orthorhombic Ni3Fe2Mn(110) surface (space group #47), 6.1 Å film | PBEsol | mean distance to the nearest neighbour: 2.425 Å | distance between the film's outermost nuclei: 4.433 Å | shortest distance between two atoms: 2.383 Å
NiAs-type CrTe (space group P63/mmc), (10-10) surface, 10.5 Å film | PBEsol | density of states within about 0.2 eV of the Fermi level: 0.598 states/eV per atom | spin polarisation near the Fermi level: 36.67 % | largest spin moment on one atom: 3.220 μB